gamma-BeF$_{4}$Na$_{2}$ by r2SCAN+rVV10 => elastic shear modulus 23 GPa, Young modulus 59 GPa
β-NaFeO2-type MgN$_{2}$Sn by HSE => lattice thermal conductivity κ$_{a}$ at 300 K (Boltzmann transport, HSE06 hybrid functional) 46.19 W m⁻¹ K⁻¹, bb component of the lattice thermal conductivity tensor at 300 K (BTE with HSE06 force constants) 44.91 W m⁻¹ K⁻¹, κ$_{L}$,c (300 K, BTE, HSE06) 48.94 W m⁻¹ K⁻¹, κ-weighted median phonon MFP (HSE06, BTE, 300 K) 409.5 nm, isotropic average of κ$_{l}$ at 300 K in the absence of isotopic disorder (HSE06 Boltzmann transport calculation) 51.37 W m⁻¹ K⁻¹, four-phonon scattering fraction for heat-carrying phonons at 300 K (BTE, HSE06) 2.5 %
Fe2Mo3O12 (space group Pbcn) by r2SCAN+U+rVV10 => minimum optical vibrational frequency 22 cm-1
monoclinic Br$_{2}$CuO$_{6}$ (space group P2$_{1}$, #4) by r2SCAN+U => E$_{f}$ -0.06 eV per atom
rhombohedral Al$_{4}$Co$_{5}$Fe (space group R$\bar{3}$m, #166) by r2SCAN, from the optical spectrum => Drude plasma frequency 3.05 eV
Li3Ba2TaN4 (space group C2/c) by r²SCAN => volume 15.4 A^3/atom
Si by DD-r2SCANH => smallest vertical gap relative to the band gap E$_{g}$, both from DD-r2SCANH 2.03 eV
orthorhombic As$_{3}$Sc$_{4}$Se (space group Cmmm, #65) by linear response in r2SCAN => λ$_{e}$-ph 0.18